Within optB88-vdW, scandium incorporated on the platinum sublattice (Sc_Pt) in cooperite (PtS) (sublattice concentration 1/16) is found to have a theoretical widest gap near the Fermi level of 0.416 eV and a theoretical gap between filled and empty levels of 0.000 eV. In experiments on undoped PtS (P42/mmc), the band gap is 0.64 eV (thermal gap). Within DFT (r2SCAN), Sr₂ZrMnO₆ (strontium zirconium manganese oxide) [Fm-3m, #225] (remark: not the ground state) is found to have a theoretical widest gap near the Fermi level of 2.324 eV and a theoretical gap between filled and empty levels of 2.324 eV. Within hybrid DFT (HSE06), Cr substituting for Hf in cubic Hf3N4 [I-43d] (1 in 12) (remark: doubtful) is found to have a theoretical widest gap near the Fermi level of 0.807 eV. In experiments on undoped Hf3N4 (cubic Th3P4 type, I-43d), the band gap is 1.8 eV (nearly direct; spectroscopy combined with theory, soft X-ray spectroscopy). Osmium incorporated on the ruthenium sublattice (Os_Ru) in half-Heusler VRuSb (sublattice concentration 1/8) was studied in CAM-B3LYP, where its theoretical widest gap near the Fermi level equals 3.472 eV and its theoretical gap between filled and empty levels equals 3.472 eV.